Compound, Case, Method, Pt-C distance (breaking bond) [Å], Pt-C Mayer bond order (breaking bond), H-Br distance (breaking bond) [Å], H-Br Mayer bond order (breaking bond), Pt-Br distance (forming bond) [Å], Pt-Br Mayer bond order (forming bond)
transition state of the gas-phase protolysis Pt(CH3)3Cp + HBr → Pt(CH3)3Br + CpH, singlet pathway, ωB97X-D3(BJ), 2.33, 0.96, 1.45, 0.85, 3.16, 0.19